Computed values

PET-MAD-S 1.6+D3(BJ) (machine-learned potential) run on orthorhombic InSc2N3 in Immm finished: mean atomic volume = 11.6 Å^3/atom
PBEsol run on ScNbSi4 in F222 finished: mean atomic volume = 15.1 Å^3/atom
MACE-MPA-0 (machine-learned potential) run on rhombohedral Cd2SnGeO6 in R3 finished: mean atomic volume = 11.8 Å^3/atom
PBEsol run on orthorhombic Hf2ZrNi3Al3 in Amm2 finished: mean atomic volume = 15.3 Å^3/atom